Calculated properties

* amorphous InGaZnO$_{4}$ (a-InGaZnO$_{4}$), O atom (bonded to 2 In and 2 Zn; 3.11 Å from the defect) at an O vacancy holding two H (charge 0; as two H on metals; the missing O was bonded to 3 In and 1 Zn; nearest metals Zn at 1.9 Å, In at 2.2 Å, In at 2.2 Å, In at 2.3 Å and Zn at 3.0 Å): r2SCAN (remark: such values missed their lab check; a learned potential made the glass; the sign means little, as η is near 1) nuclear quadrupole coupling constant C_Q of ¹⁷O -1.80 MHz, asymmetry parameter of the nuclear quadrupole interaction 0.93